Computed values

According to DD-r2SCANH, AlIn3S6 (#8) has a computed smallest direct gap of 2.246 eV.
At the LDA level, As2MgO6 (#12) shows a computed smallest direct gap of 2.722 eV.